Computed values

compound  symmetry  case  functional  remark  electron affinity [eV]
orthorhombic HgGeSe (110) surface  Pmn2₁  t_film = 13.3 Å  HSE12  -  4.41
FrAlPo2  C2/c  (001) surface, 12.3 Å film  PBEsol  -  3.11
trigonal Bi₂Rb₃Cs₃ (112̄0) surface  P3m1  t_film = 12.9 Å  r2SCAN  -  2.02
monoclinic Tl₂NaKO₂ (010) surface  Cm  t_film = 3.5 Å  HSE06  -  1.25
WMoTe2SSe  -  sheet  r2SCAN  doubtful  3.86
tetragonal GaInSb₂ (110) surface  I4̄2d  t_film = 8.9 Å  WC  -  3.78
tetragonal Ni₂La₂O₅ (110) surface  P4₂/m  t_film = 9.3 Å  r2SCAN  -  1.71
corundum-type V2O3  R-3c  (11-20) surface, 4.8 Å film  HSE06  doubtful  4.34
trigonal ZnCd₂Se₃ (112̄0) surface  P3m1  t_film = 8.4 Å  PBEsol+D3  -  4.29
tetragonal MgCs₂Cl₄ (100) surface  I4/mmm  t_film = 7.6 Å  HSE06  -  1.42
monoclinic HgCu₂SiSSe₃ (010) surface  Cm  t_film = 4.0 Å  LDA  -  4.36
rhombohedral In₂TeS  R3m  2D sheet, 1-layer-thick film  r2SCAN+SOC  doubtful  4.58
monoclinic Cd₂Cs₂SPo₂ (010) surface  C2/m  t_film = 4.7 Å  BLYP  -  2.10
BiSb₃Te₆  -  (010) thin film, thickness t ≈ 8 Å (ordered-cell indices)  r2SCAN  -  4.25
trigonal CoAgRb₂Cl₆ (101̄0) surface  P3̄m1  t_film = 11.8 Å  WC  -  3.83
In3P2Sb  Cmc21  (110) surface, 12.7 Å film  PBEsol  -  4.06